Computed values

crystal & symmetry & system & theory & remark & result \\
\hline
amorphous Si3N4 with 4.3 NH2 and 4.3 NH per nm² & - & reaction N-H* + Hf(NEtMe)4 → N-Hf(NEtMe)3* + HNEtMe (Hf(NEtMe)4 = tetrakis(ethylmethylamido)hafnium) at a full inhibitor layer of acetylacetone (enol) (bound by Hacac + NH2* → C5H7O2* + NH3; 3.4 per nm²), 1.16 nm² cell, gas at 10 Pa & transition-state theory on r2SCAN+rVV10 & not checked against measurements; from a constrained structure, not a true saddle; its edge-sharing tetrahedra may be unusually reactive; one patch of a glass that a learned potential made; the slab has a lower form; with estimated vibrations & log10 of the prefactor of the reaction from the adsorbed state in s⁻¹ (250 °C) 13.1; log10 of the rate constant of the reaction from the adsorbed state in s⁻¹ (250 °C) -60.5 \\
amorphous InGaZnO$_4$ & - & In atom (bonded to 6 O; 3.93 Å from the defect) at interstitial H (charge -1; as H on metal; nearest metals Ga at 1.8 Å, In at 2.0 Å, Ga at 2.9 Å, In at 2.9 Å and In at 3.0 Å) & DFT-r2SCAN & such values missed their lab check, which had only other elements; a learned potential made the glass; usually not the lowest form at this charge & quadrupole coupling C_Q of ¹¹⁵In 105 MHz; field-gradient asymmetry η 0.71 \\
alpha-tin(II) oxide & P4/nmm, No. 129 & $\mathrm{Pb_{Sn}}$ center, Δμ$_i$ = 0 for all elements, relative to the elemental phases & DFT-HSE06 & an unsure finite-size correction; not checked against measurements & formation energy with Fermi level in mid gap 0.28 eV; most stable charge with Fermi level in mid gap 0.00 e; formation energy with Fermi level at valence band top (charge 0) 0.28 eV \\
amorphous TiO$_2$ with 4.1 OH/nm² & - & reaction [C5H7O2]* + Ru(tmm)(CO)3 → [C5H7O2]Ru(tmm)(CO)2* + CO (Ru(tmm)(CO)3 = tricarbonyl(trimethylenemethane)ruthenium) at a full inhibitor layer of acetylacetone (enol) (bound by Hacac + OH* → C5H7O2* + H2O; 2.0 per nm²), supercell area 1.46 nm², p$_{gas}$ = 10 Pa & transition-state theory on ωB97M-V//r2SCAN+rVV10 & not checked against measurements; one patch of a glass that a learned potential made; with estimated vibrations & Arrhenius activation energy of the reaction from the adsorbed state (250 °C) 1.65 eV; log10 of the rate constant of the reaction from the adsorbed state in s⁻¹ (250 °C) -3.1; log10 of the reverse rate constant in s⁻¹ (250 °C) 9.0; Arrhenius activation energy of desorption of the gaseous product (250 °C) 0.20 eV; log10 of the rate constant of desorption of the gaseous product in s⁻¹ (250 °C) 10.6; log10 of the reaction probability per collision (250 °C) -13.3 \\
reaction of [Fe(H$_2$O)$_6$]³⁺ with NH$_3$ in water to yield [Fe(NH$_3$)(H$_2$O)$_5$]³⁺ and H$_2$O & - & - & PBE0-D3(BJ)/SMD//B3LYP-D4 with no outer waters & the same calculation in ωB97M-V/SMD missed its lab check; the method's mean absolute error on like measurements is 8.8 log units & log10 of the binding constant at 25 °C 8.0 \\
In-Ga-Zn oxide (amorphous, 1:4:1 metal atomic ratio) & - & O atom (of a hydroxyl; neighbours Ga at 1.85 Å (which has 4 O), In at 2.22 Å (6 O); H at 0.969 Å; 0.97 Å from the defect) at interstitial H (charge +1; as a hydroxyl; nearest metals Ga at 2.5 Å, In at 2.7 Å, Ga at 2.8 Å, In at 3.1 Å and Ga at 3.2 Å) & LAK ΔSCF on r2SCAN geometries & a learned potential made the glass; without the cell's charged background, about 0.2 eV higher per unit of positive charge & core-level O 1s binding-energy shift (relative to its element's mean in the defect-free film) 1.73 eV \\
gaseous OsO4 & - & name: osmium tetroxide & ωB97M-V//ωB97X-D3(BJ) & - & O 2p share of the orbital emptied by vertical ionization 99 %; root-mean-square radius of the orbital emptied by vertical ionization 1.6 Å \\
wurtzite-structure GaN containing 8.33 at.% magnesium and 8.33 at.% zirconium relative to total cations & - & (0001) epitaxial film, +2% biaxial strain, alloy modeled by one Ga$_{40}$Mg$_4$Zr$_4$N$_{48}$ SQS & DFT-r2SCAN & not checked against measurements & electromechanical coupling kt² 6.6 % \\
clean W(110) & - & reaction TaCl5 → TaCl4* + Cl* at a full inhibitor layer of aniline (bound by aniline → C6H6N* + ½ H2; 2.0 per nm²), less one molecule per cell,, A = 1.48 nm² per cell & r2SCAN+rVV10 & the inhibitors move aside, over an unknown barrier & reacting Ta-Cl distance at the transition state 3.12 Å; reacting Ta-W distance at the transition state 3.08 Å; reacting Cl-W distance at the transition state 2.49 Å \\
one Rh interstitial in organosilicate glass (SiCOH) with one CH3 per Si & - & net charge 0, mean of per-cell minimum-energy sites & HSE06 on r2SCAN geometries & not checked against measurements; the glass is a bond-switching model & solution energy (against a free Rh atom) -1.55 eV \\
zirconium boride & P6/mmm, No. 191 & $\mathrm{Ru_{B}}$ center & DFT-r2SCAN & not checked against measurements; may not be converged with the cell's size & solution energy (against bulk Ru and bulk B) 5.67 eV \\
α-quartz silicon(IV) oxide & P3$_2$21, No. 154 & $\mathrm{V_{O}}$-$\mathrm{P_{Si}}$ complex, net charge -1 e & DFT-r2SCAN & such values missed their lab check & initial-state O 1s binding-energy shift from the perfect crystal (one atom 3.5 Å from the defect's centre) -0.68 eV; initial-state O 1s binding-energy shift from the perfect crystal (mean over 2 atoms 3.6 Å from the defect's centre) -0.60 eV; initial-state O 1s binding-energy shift from the perfect crystal (one atom 3.7 Å from the defect's centre) -0.68 eV; initial-state O 1s binding-energy shift from the perfect crystal (one atom 3.9 Å from the defect's centre) -0.62 eV; initial-state O 1s binding-energy shift from the perfect crystal (one atom 4.8 Å from the defect's centre) -0.99 eV \\
amorphous Si$_{28}$B$_{24}$N$_{54}$C$_8$H$_{10}$ cell representing SiBCN with 8 at.% H & - & one He atom, lowest-energy solute site in one amorphous cell, centred 3.25 Å from the nearest atom of the solute-free host, minimum solute–host separation r(He–N) = 3.25 Å & rev-vdW-DF2 on r2SCAN+rVV10 geometries & not checked against measurements; the glass is a bond-switching model & solution energy (from the free gas, negative if bound) -0.05 eV \\
fluorinated α-Al2O3(0001), with 15.3 bridging F per nm² & - & etch step *AlF3 + *O + HF(g) + H2O(g) → *AlF3-F + *O-H + H2O(g) (HF splitting its H-F bond over AlF3 and O, with H2O as the proton's relay), simulation cell of 1.37 nm² & r2SCAN+rVV10 & not checked against measurements & co-adsorption energy of both molecules before reaction (negative if bound) -0.75 eV \\
hydrogen-terminated silicon (111) with one Si-H bond per top-layer atom & - & etch step (*Si)GeH2F + H2O(g) → *SiH + GeH2F(OH)(g) (H2O breaking the last Ge-Si back bond), simulation cell of 1.15 nm² & rev-vdW-DF2//r2SCAN+rVV10 & r2SCAN+rVV10 missed its lab check on barriers & activation barrier (from the adsorbed state) 1.66 eV; transition-state energy (relative to the separated reactants) 1.38 eV; reverse barrier (from the adsorbed products) 1.36 eV \\
amorphous HfO$_2$/amorphous SiO$_2$ stack sandwiched between TiN(001) electrodes with 1.7 additional oxygen atoms/nm² & - & Ti atom (bonded to 1 C at 1.87 Å and 5 N at 2.11 to 2.35 Å; bonded to the added C; in the electrode's outer plane against the amorphous HfO2) at C on O's site (2.1 Å into the amorphous HfO2 from the electrode's outer plane) in a stack & LAK ΔSCF on r2SCAN geometries & atoms' shifts narrowly missed their lab check; one small model of the interface; includes a wider rearrangement of the stack & core-level Ti 2p binding-energy shift (relative to the same atom without the defect) -0.25 eV \\